near-interfacial oxygen vacancy in the SiO2/Ge(001) system, 0.4 Å into the Ge from interface 2, at a site bonded to 2 Ge
functional: DFT-HSE06
remark: one site in one model; this method missed its lab check
defect effective U parameter centered on charge state -1: -1.37 eV

self-trapped holes (a peroxide at charge +2) in amorphous In-Zn oxide (In:Zn = 5:1), mean over sites at the top of the valence band
functional: HSE06 (relaxed in HSE06)
remark: a learned potential made the glass; not checked against measurements, and a related check on crystals missed
effective correlation energy U_eff: -0.90 eV